rev-vdW-DF2 run on Bernal-stacked bilayer BN in the parallel Ab Bc configuration, at +4% biaxial strain, sites lettered from the bottom, anions in capitals (remark: not checked against measurements) finished: VBM relative to the vacuum level above = -6.016 eV, E_C − E_vac,top = -1.812 eV
optB86b-vdW run on a 3-layer stack of WSe2 in AbA CaC AbA stacking, sites lettered from the bottom, anions in capitals (remark: not checked against measurements) finished: VBM relative to the vacuum level above = -5.131 eV, E_C − E_vac,top = -3.929 eV
rev-vdW-DF2 run on a 7-layer stack of MoS2 in AbA BcB CaC AbA BcB CaC AbA stacking, sites lettered from the bottom, anions in capitals (remark: not checked against measurements) finished: VBM relative to the vacuum level above = -5.621 eV, E_C − E_vac,top = -4.855 eV
optB86b-vdW run on a stack of MoSe2, MoSe2 and WSe2 (bottom to top) in AbA CaC AbA stacking, sites lettered from the bottom, anions in capitals, strained to a common lattice (remark: not checked against measurements) finished: VBM relative to the vacuum level above = -5.202 eV, E_C − E_vac,top = -4.141 eV
HSE06 on r²SCAN+rVV10 geometries run on 5-layer stack of WS2 in AbA BcB CbC BcB CaC stacking, sites lettered from the bottom, anions in capitals (remark: not checked against measurements) finished: VB edge position at Γ relative to E_vac on the upper side = -5.581 eV, layer 1 character of the valence-band maximum (bottom layer = 1) = 4 %, layer 2 character of the valence-band maximum (bottom layer = 1) = 23 %, layer 3 character of the valence-band maximum (bottom layer = 1) = 36 %, layer 4 character of the valence-band maximum (bottom layer = 1) = 29 %, layer 5 character of the valence-band maximum (bottom layer = 1) = 8 %
HSE06 on r²SCAN+rVV10 geometries run on antiparallel MoS₂/WS₂ van der Waals bilayer with stacking sequence AbA/CbC (bottom layer first), sites lettered from the bottom, anions in capitals, strained to a common lattice (remark: not checked against measurements) finished: VB edge position at Γ relative to E_vac on the upper side = -5.853 eV, layer 1 character of the valence-band maximum (bottom layer = 1) = 37 %, layer 2 character of the valence-band maximum (bottom layer = 1) = 63 %, CBM energy at the K point referenced to the top-surface vacuum level = -4.203 eV, CBM weight on layer 1 from the bottom = 100 %, CBM weight on layer 2 from the bottom = 0.00 %
r²SCAN+rVV10 run on monolayer α-In₂Se₃ (tetrahedral side down) atop monolayer α-In₂Se₃ (tetrahedral side up) in the AcBbA BcCaB arrangement, at +4% biaxial strain, sites lettered from the bottom, anions in capitals (remark: not checked against measurements) finished: VB maximum at 0.41 of the Γ-to-M segment (upper vacuum level set to zero) = -6.852 eV, layer 1 character of the valence-band maximum (bottom layer = 1) = 98 %, layer 2 character of the valence-band maximum (bottom layer = 1) = 2 %, E_C(Γ) − E_vac,top = -6.100 eV, CBM weight on layer 1 from the bottom = 45 %, CBM weight on layer 2 from the bottom = 55 %
HSE06 on r²SCAN+rVV10 geometries run on an 8-layer stack of MoSe2 in AbA BcB CaC AbA BcB CaC AbA BcB stacking, sites lettered from the bottom, anions in capitals (remark: not checked against measurements) finished: VB edge position at Γ relative to E_vac on the upper side = -5.502 eV, layer 1 character of the valence-band maximum (bottom layer = 1) = 0.00 %, layer 2 character of the valence-band maximum (bottom layer = 1) = 0.00 %, layer 3 character of the valence-band maximum (bottom layer = 1) = 0.00 %, layer 4 character of the valence-band maximum (bottom layer = 1) = 1 %, layer 5 character of the valence-band maximum (bottom layer = 1) = 9 %
r²SCAN+rVV10 run on stack of α-In2Se3-type In2S3 (fourfold side up), α-In2Se3-type In2S3 (fourfold side down) and α-In2Se3-type In2S3 (fourfold side down) (bottom to top) in AcBbA BcCaB CaAbC stacking, sites lettered from the bottom, anions in capitals (remark: not checked against measurements; rough, as the gap is nearly or fully closed) finished: VB maximum at 0.25 of the Γ-to-M segment (upper vacuum level set to zero) = -7.410 eV, layer 1 character of the valence-band maximum (bottom layer = 1) = 0.00 %, layer 2 character of the valence-band maximum (bottom layer = 1) = 0.00 %, layer 3 character of the valence-band maximum (bottom layer = 1) = 100 %, E_C(Γ) − E_vac,top = -7.368 eV, CBM weight on layer 1 from the bottom = 43 %
rev-vdW-DF2 with spin-orbit coupling run on 5-layer stack of H-MoTe2 in AbA BcB AbA BcB AbA stacking, sites lettered from the bottom, anions in capitals (remark: not checked against measurements) finished: VBM energy at K with the top-side vacuum level set to zero = -4.889 eV, layer 1 character of the valence-band maximum (bottom layer = 1) = 1 %, layer 2 character of the valence-band maximum (bottom layer = 1) = 48 %, layer 3 character of the valence-band maximum (bottom layer = 1) = 2 %, layer 4 character of the valence-band maximum (bottom layer = 1) = 48 %, layer 5 character of the valence-band maximum (bottom layer = 1) = 1 %
rev-vdW-DF2 with spin-orbit coupling run on WSSe/WSe₂ heterobilayer with AbA CaC stacking (WSSe on top, Se-W-S from bottom to top), sites lettered from the bottom, anions in capitals, strained to a common lattice (remark: not checked against measurements) finished: VBM energy at K with the top-side vacuum level set to zero = -5.721 eV, layer 1 character of the valence-band maximum (bottom layer = 1) = 99 %, layer 2 character of the valence-band maximum (bottom layer = 1) = 1 %, conduction band edge at a fraction 0.55 of the path from Γ to K with respect to the vacuum level above the slab = -4.609 eV, CBM weight on layer 1 from the bottom = 61 %, CBM weight on layer 2 from the bottom = 39 %
rev-vdW-DF2 run on vdW heterobilayer with WSe₂ as the bottom layer and H-MoSTe as the top layer (S-Mo-Te, S at the interface) in AbA CbC registry, sites lettered from the bottom, anions in capitals, strained to a common lattice (remark: not checked against measurements) finished: VBM relative to the vacuum level above = -3.883 eV, E_C − E_vac,top = -3.529 eV